DFT results

A (11-20) slab of MgPb2S2Se (P3m1) (6.1 Å film) was studied in WC (remark: doubtful: it includes the strain energy of another functional's geometry), where its surface energy σ equals 0.7 J/m².